Compound; Symmetry; Method; Cell volume per atom [Å^3/atom]
ZrHfO4; P-4m2; PET-OMat-S (machine-learned potential); 11.4